Calculated properties

[HSE06] YScGe2 (space group Amm2, #38): lowest zone-centre optic mode frequency (negative when imaginary) = 114.2 1/cm
[PBEsol] CuTi2As3 (space group P-4m2, #115), on the lattice of CuHf2As3: lowest zone-centre optic mode frequency (negative when imaginary) = 66.35 1/cm
[PBEsol] ordered GaP0.6As0.4 (space group Imm2, #44): lowest zone-centre optic mode frequency (negative when imaginary) = 68.32 1/cm
[PET-OMAD-S (machine-learned potential)] InGa4P4Sb (space group R3m): lowest zone-centre optic mode frequency (negative when imaginary) = 31.86 1/cm
[SevenNet-0 (machine-learned potential)] L12 CrPd3 (space group Pm-3m, #221) (remark: not the ground state): lowest zone-centre optic mode frequency (negative when imaginary) = 97.35 1/cm
[SevenNet-0 (machine-learned potential)] BaRhCoP2 (space group I-4m2): lowest zone-centre optic mode frequency (negative when imaginary) = 57.06 1/cm
[PET-OMAD-S (machine-learned potential)] SnPbGe4S2Te4 (space group Cm), +3% biaxial strain in the (001) plane, other dimensions held: lowest zone-centre optic mode frequency (negative when imaginary) = 39.06 1/cm
[PBEsol] AlB3P2Sb2 (space group Cmm2), at 6 GPa: lowest zone-centre optic mode frequency (negative when imaginary) = 90.29 1/cm
[r2SCAN] SnTaNbO6 (space group Cm, #8), +0.5% biaxial strain in the (001) plane: lowest zone-centre optic mode frequency (negative when imaginary) = -75.57 1/cm
[r2SCAN] CsMgAgTe2 (space group I-4m2, #119): lowest zone-centre optic mode frequency (negative when imaginary) = 41.99 1/cm, directionally averaged lattice thermal conductivity κL at 300 K = 0.729 W/(m·K), lattice thermal conductivity perpendicular to the c axis at 300 K = 0.901 W/(m·K), c-axis phonon thermal conductivity κph at T = 300 K = 0.385 W/(m·K), isotropic average of the lattice thermal conductivity tensor at 300 K in the absence of isotopic disorder = 0.737 W/(m·K)
[SevenNet-0 (machine-learned potential)] RbLi2Sb (space group Amm2, #38): lowest zone-centre optic mode frequency (negative when imaginary) = 23.79 1/cm
[HSE06] InGa2BAs4 (space group R3m, #160): lowest zone-centre optic mode frequency (negative when imaginary) = 44.06 1/cm